Simulation summary

| crystal | symmetry | case | functional | result |
|---|---|---|---|---|
| TaRuCoGa | P4/nmm | - | SOGGA | density of states within about 0.4 eV of the Fermi level 0.492 states/eV per atom |
| Mg3Pt3Zn2 | Immm | ε_biax = +1.5% in the (001) plane | SevenNet-0 (machine-learned potential) | volume 16 Å³/atom |